## Ag₃Au₂La₃ (space group P6̄2m, No. 189)
DFT (r2SCAN) results
lattice constant a: 7.602 Å
lattice constant c: 4.085 Å

## MgSnGe2O7 (space group C2), S substituting for O (site 3 of 4), 7.14% S
hybrid DFT (HSE06) results
remark: doubtful: the cell's symmetry or starting geometry may have kept it from a lower structure
lattice constant a: 6.878 Å
lattice constant b: 8.531 Å
lattice constant c: 4.938 Å
mean distance from the doped site to its 2 nearest neighbours: 2.187 Å
change in volume per atom: 4.325 %

## LiYW₂O₈ (lithium yttrium double tungstate) (space group P2/c, No. 13), substitutional sulfur on the oxygen site (site 3 of 4), dopant: S, 3.12%
hybrid DFT (HSE06) results
lattice constant a: 4.976 Å
lattice constant b: 6.047 Å
lattice constant c: 11.15 Å
mean distance from the doped site to its nearest neighbour: 2.233 Å
change in volume per atom: 2.555 %

## Al₄RhIr₂Ti (space group R3̄m, No. 166)
DFT (r2SCAN) results
remark: not the ground state
lattice constant a: 4.286 Å
lattice constant c: 21.00 Å
density: 9.590 g/cm³
mean distance to the nearest neighbour: 2.577 Å
shortest distance between two atoms: 2.536 Å